{"compound": "(001) Sr5Bi2O2 surface", "space_group": "P4/mmm, No. 123", "system": "half a layer of Bi termination above 2 Sr", "method": "r²SCAN+rVV10", "surface formation energy [J/m^2]": 1.2}
{"compound": "(011) BaIn2Te2S2 surface", "space_group": "Cccm, No. 66", "system": "Te termination above S", "method": "r²SCAN+rVV10", "surface formation energy [J/m^2]": 0.3}